How well do first-principles methods describe HfO2 (Pnma)?

### Bulk modulus
| source | value | notes |
|---|---|---|
| r2SCAN | 179 GPa | calculated |
| experiment | 340 GPa | PbCl2 type |